DFT results

We ran r2SCAN on r2SCAN+rVV10 geometries on an I atom (bonded to Ti of the surface; one of 4 alike) of reacted SiI4 (split into Si (on Si and Ti) and 4 × I (on Ti)) on clean C54 TiSi2(001) surface (surface coverage 0.64 nm⁻²) (remark: the thin slab distorts; the surface is metastable, as it has a lower form; other products may be lower) and found that its net Bader charge of the iodine atom in the ground state is -0.47 e, its net Bader charge of the core-ionized iodine atom, core-hole charge included is 0.03 e and its screening electrons gained by the adsorbate with the core hole (Bader count, which overstates charge transfer) is 0.66.
When one H2O molecule in La2Si2O7 glass (at one cell's bottleneck, in a ring of 2 La, 4 Si and 6 O atoms, centred 1.7 Å from the nearest atom of the undisturbed glass, closest contact H to O 1.52 Å) is calculated with r2SCAN on r2SCAN+rVV10 geometries (remark: not checked against measurements; a learned potential made the glass; for the intact gas, which may also react with the glass; a lower path may be missing), the activation energy for permeation, from the gas phase to the top of the easiest path through the glass is 1.17 eV.
We ran DFT-r2SCAN on Pt diffusion along the coincidence interface of Ir(111) with Ti-terminated TiN(111) (matched at 16:13 surface cells, rotated by 13.9°, TiN strained by 0.8% and 0.8%) (remark: this method missed its lab check; an idealized interface; metastable, as the host can rebuild around the defect) and found that its Q = E_f + E_m along [-101] (E_f = 0 if no defect must form) is 3.54 eV, its Q = E_f + E_m along [1-21] (E_f = 0 if no defect must form) is 3.54 eV, its minimum activation energy over directions, referenced to bulk diffusion is -0.62 eV and its ΔQ + E_seg for the direction of lowest activation energy, with ΔQ = Q_gb − Q_bulk is -0.97 eV.
We ran HSE06-D3(BJ)//r2SCAN+rVV10 on the reaction Si2Cl6(g) → Si2Cl5* + Cl* (dissociative adsorption) at the two atoms of one dimer (bare Si and bare Si) on otherwise Cl-terminated Si(001)-(2×1) (cell area 2.36 nm²) (remark: its k-points omit Γ, so the gap may be too wide) and found that its computed E_LUMO − E_HOMO of the thin slab before the step (surface states counted) is 1.56 eV, its energy of the slab's highest occupied state with respect to vacuum prior to reaction is -6.32 eV, its position of the initial slab's lowest empty electronic state relative to E_vac is -4.76 eV, its computed transition-state bandgap of the thin slab with surface states included is 2.11 eV and its computed thin-slab E_g including surface states in the adsorbed-product state is 2.29 eV.
When an O atom (bonded to 4 Zn; 3.66 Å from the defect) at interstitial H (charge -1; as a hydroxyl; nearest metals Zn at 2.2 Å, Zn at 2.4 Å, In at 2.5 Å, Zn at 2.7 Å and In at 2.7 Å) in amorphous In-Ga-Zn-O (In:Ga:Zn = 5:1:6) is calculated with DFT-r2SCAN (remark: such values missed their lab check; a learned potential made the glass; it may ionize in a larger cell; metals trap two of the electrons, and in HSE06 such forms are almost never as stable as charge +1), the ¹⁷O C_Q is 1.93 MHz and the η_Q is 0.46.
When a Sr atom occupying an In lattice site in tetragonal ordered In0.5Al0.5P (No. 115) is calculated with DD-RSH-CAM (remark: this method missed its lab check), the (+2/0) CTL above the VBM is 0.33 eV, the (+2/0) CTL below the CBM is 2.05 eV, the (0/-1) CTL above the VBM is 0.50 eV and the (0/-1) CTL below the CBM is 1.88 eV.
We ran PBEsol ΔSCF on r2SCAN+rVV10 geometries on a surface O atom (bonded to Ti, and to Ti of the adsorbate; 0.5 Å below the adsorbate-free surface's top heavy atom) beside the adsorbed product of the step O-H* + TiBr4 → O-TiBr3* + HBr on hydroxylated (001) face of anatase-phase TiO2 bearing 4.7 terminal OH groups per square nanometer (surface coverage 0.78 nm⁻²) (remark: its lab check passed, but had no case like this; the real surface's full reconstruction is left out; the product may have lower forms) and found that its binding energy E_b of the oxygen 1s level with respect to the vacuum level of the surface without adsorbates (calibrated to one measured line) is 535.81 eV and its oxygen 1s core-electron binding energy shift (ΔCEBE) from the same level in the substrate is 0.12 eV.
When substitutional Mn–V_Ru pair diffusion along the Σ3 (112)[1-10] symmetric tilt grain boundary in CsCl-type RuAl is calculated with DFT-r2SCAN (remark: not checked against measurements), the [1-10] migration barrier is 2.41 eV.